Calculated properties

Ru3FeSi2 in P4/mmm
functional: HSE06
computed band gap: 0.00 eV

Ni9TaSi2 in P4/mmm
functional: r2SCAN
nearest-neighbour Ni–Si distance: 2.43 Å
smallest nickel–nickel separation d_min: 2.45 Å
nearest-neighbour Ta–Ni distance: 2.50 Å

SnCa7N6 in Ibam
functional: r2SCAN
electron band mass: 0.32 mₑ

C14H18N4O2 in P-1
functional: r2SCAN+rVV10 shifted to the HSE06 gap
long-wavelength index of refraction: 1.75
optical permittivity ε_opt: 3.07
real part of the complex refractive index at 589 nm: 1.81
optical anisotropy Δn in the long-wavelength limit: 0.364
birefringence (λ = 589 nm): 0.449
constringence: 15

Ni2Ge3O8 in C2/m
functional: r2SCAN+U
mean Ni Bader volume: 9.8 Å^3
mean Ge Bader volume: 6.1 Å^3
mean O Bader volume: 11.9 Å^3

Sc3InO in Cmcm
functional: r2SCAN
ρλ figure of merit along the worst transport axis: 59.5 ×10⁻¹⁶ Ω m²

C22H28I2N4Ni in P-1
functional: r2SCAN+rVV10
distance to the convex hull: 143 meV/atom
cohesive energy per atom: 4.69 eV per atom
density ρ: 1.90 g/cc
formation energy E_f calculated with spin–orbit coupling (SOC): -0.092 eV per atom

MoGdO4Br in P-1
functional: r2SCAN
shear modulus μ: 20.9 GPa
elastic modulus: 55.7 GPa
Poisson's ratio σ: 0.33
density ρ: 5.21 g/cc
bulk modulus B: 53.0 GPa
universal anisotropy index (5G_V/G_R + K_V/K_R − 6): 4.2

IrRh9Mo2 in P-1
functional: r2SCAN
average net Bader charge per Mo atom: 0.93 e
average net Bader charge per Rh atom: -0.17 e
average net Bader charge per Ir atom: -0.36 e

IrInScO6 in P-31c
functional: r2SCAN
magnitude of the In quadrupole coupling constant: 11.4 MHz
highest-frequency In NQR line: 1.87 MHz
EFG tensor eigenvalue V_zz for O: 8.61 ×10²¹ V/m²
asymmetry parameter of the electric field gradient at O: 0.30
magnitude of the O quadrupole coupling constant: 5.33 MHz
highest-frequency O NQR line: 1.57 MHz

Rh6CrTa in P4/mmm
functional: r2SCAN
Fermi-level DOS including spin-orbit effects: 0.75 per eV per atom
cohesive energy with SOC: 5.69 eV per atom

Cu15Rh2Y2 in R-3m
functional: r2SCAN
ρλ figure of merit along the worst transport axis: 18.0 ×10⁻¹⁶ Ω m²

CuSb2Xe4F20 in I-4
functional: HSE06
computed smallest direct gap: 4.53 eV
computed energy gap including spin-orbit interaction: 4.51 eV

C8H10Cd2N4O10S in P-1
functional: r2SCAN+rVV10
EFG tensor eigenvalue V_zz for S: -0.66 ×10²¹ V/m²
asymmetry parameter of the electric field gradient at S: 0.49
magnitude of the S quadrupole coupling constant: 1.10 MHz
highest-frequency S NQR line: 0.573 MHz

Sn3Sc7N2 in I4/mmm
functional: r2SCAN
formation energy: -1.21 eV per atom

La2Ni2Al in P4/mbm
functional: r2SCAN
La 5d PDOS at E_F (states/eV/La atom): 0.65
La 4f PDOS at E_F (states/eV/La atom): 0.10
Ni 3d PDOS at E_F (states/eV/Ni atom): 0.40
Al 3p PDOS at E_F (states/eV/Al atom): 0.67

Ti2LiO4 in C2/m
functional: r2SCAN
mean-field ordering temperature: 218 K
asymptotic Curie temperature: -164 K

Al6PtDy2Si4 in R-3m
functional: r2SCAN
ρλ figure of merit along the worst transport axis: 86.6 ×10⁻¹⁶ Ω m²

Ni3OF5 in Pm
functional: r2SCAN+U
number of electrons in occupied 3d states per Ni atom: 8.1
VBM-referenced center of mass of the occupied Ni 3d partial DOS: -2.52 eV
number of electrons in occupied 2p states per O atom: 4.8
VBM-referenced center of mass of the occupied O 2p partial DOS: -3.09 eV
number of electrons in occupied 2p states per F atom: 5.7
VBM-referenced center of mass of the occupied F 2p partial DOS: -3.95 eV

Rh2LaBaN2 in P-4m2
functional: r2SCAN
real part ε_1 of the complex permittivity for 633 nm light: 3.8
Im(ε) at 633 nm: 7.4

RhCoBaP2 in I-4m2
functional: r2SCAN
formation energy: -0.96 eV per atom

Bi3Ca6P in C2/m
functional: r2SCAN+rVV10
effective mass of electrons along the crystallographic b axis: 0.13 mₑ
electron effective mass at 4° from the c axis: 0.17 mₑ
effective mass of conduction electrons along a direction inclined 4° to the reciprocal lattice vector a*: 0.27 mₑ

C10H12CuN8S2 in P21/c
functional: r2SCAN+rVV10
nearest-neighbour C–H distance: 1.08 Å
nearest-neighbour C–N distance: 1.18 Å
nearest-neighbour C–S distance: 1.62 Å
nearest-neighbour Cu–N distance: 1.96 Å

NiLuB4 in Pbam
functional: r2SCAN
number of electrons in occupied 5d states per Lu atom: 2.2
occupied Lu 5d band centre relative to E_F: -4.76 eV
number of electrons in occupied 4f states per Lu atom: 14
occupied Lu 4f band centre relative to E_F: -4.50 eV
number of electrons in occupied 3d states per Ni atom: 8.6
occupied Ni 3d band centre relative to E_F: -2.96 eV